We ran r²SCAN+rVV10 on ZrNi$_6$In$_2$Ga$_4$ (P6/mmm) and found that its shear modulus is 72 GPa and its Young's modulus is 186 GPa.

When Ca$_3$Al$_2$As$_4$ (C2/c) is calculated with HSE, the calculated band gap is 1.69 eV.

When the (01-15) surface plane of NaLaTi$_2$O$_6$ (R3) is calculated with r²SCAN, the surface energy is 1.18 J/m2.

We ran r²SCAN+rVV10 on LaBi$_{22}$MoAs$_8$Se$_{24}$ (P1) and found that its shear modulus is 18 GPa and its Young's modulus is 47 GPa.

When the (210) surface plane of ReCoP (Pnma) is calculated with r²SCAN, the surface energy is 1.91 J/m2.

When Ni21Cd2In4SbN7 (P4/mmm) is calculated with r²SCAN, the volume is 11.3 Å³/atom.

When the (0001) surface plane of KVTeO$_6$ (P-31c) is calculated with r²SCAN (remark: may be polar), the surface energy is 0.79 J/m2.

We ran r²SCAN on Au$_7$Cd (I4/mmm) and found that its volume is 17.8 Å³/atom.

We ran r²SCAN on GeNb$_2$Mo$_2$S$_8$ (Cmce) and found that its bulk modulus is 66 GPa.

When WBTe3 (P-3m1) is calculated with the study of doping limits (r²SCAN+rVV10, against HSE06's band edges), the p-type doping limit above the valence-band top is -1.06 eV and the n-type doping limit below the conduction-band bottom is -0.27 eV.

We ran r²SCAN+rVV10 on K$_2$NaBiO$_4$ (P2/c) and found that its formation energy is -1.53 eV/atom.

When PtTi5O12 (F222) is calculated with r²SCAN+U, the formation energy is -2.81 eV/atom.

We ran r²SCAN+rVV10 on Li2NiTeO6 (P-31c) and found that its volume is 9.8 Å³/atom.

When Fe$_4$CoAs$_4$ (I4/m) is calculated with r²SCAN, the largest atomic moment is 2.75 μB, the magnetisation is 0.97 T, the size of the spin polarisation at Fermi level is 8 % and the lead of parallel spins over the best other order is 30 meV per magnetic atom.

We ran r²SCAN+U on BaSr$_{11}$Fe$_8$O$_{24}$ (P4mm) and found that its magnetic moment is 0.00 μB/atom.

When ScBO$_3$ (Pnma) is calculated with a search for hops corrected in HSE06 (with a learned potential, which alone relaxed some or all structures), the migration barrier for interstitial Cu along the easiest path, by HSE06 is 1.20 eV.

We ran r²SCAN+U on MoO$_3$ (P2$_1$3) and found that its formation energy is -1.83 eV/atom. Experiment gives MoO3 (Pnma) a formation enthalpy of -744.6 kJ/mol (298 K).

When LiRh$_2$O$_4$ (P2/m) is calculated with r²SCANh (remark: the magnetic order is undecided), the magnetic moment is 0.00 μB/atom.

When the (103) surface of Ti2Fe2Os2AlSb (P-4m2) (no spin) is calculated with r²SCAN (remark: may be polar), the surface energy is 2.80 J/m2.

When the (001) surface plane of Ni$_{29}$Al$_5$P$_5$ (Pmmm) is calculated with r²SCAN, the surface energy is 1.88 J/m2.

We ran r²SCAN on Mg$_2$Ru$_3$Al$_2$ (I4/mmm) and found that its shear modulus is 73 GPa and its Young's modulus is 179 GPa.

When the (100) surface plane of Ni$_3$(Se$_2$O$_7$)(SeO$_4$)$_2$ (C2/m) is calculated with r²SCAN+U+rVV10, the semilocal electron affinity is 6.05 eV and the semilocal ionisation energy is 9.00 eV.

When CsAgZrSeS$_2$ (P2$_1$/m) (elements: metals) is calculated with r²SCAN, the energy of the cheapest swap of two unlike atoms is 1.55 eV.

We ran r²SCAN+rVV10 on Sn$_3$O$_2$F$_2$ (Fdd2) and found that its formation energy is -1.81 eV/atom.